DFT results

r2SCAN meta-GGA gives the point defect N(i) in monoclinic HfO2 (P2_1/c, no. 14) (charge +3, atom: Hf with 7 O at 1.99 to 2.30 Å and 1 N at 2.67 Å, 2.7 Å from the defect) a ground-state q_Bader(Hf) of 2.59 e and a Hf Bader charge variation ΔQ with respect to the perfect lattice of -0.06 e.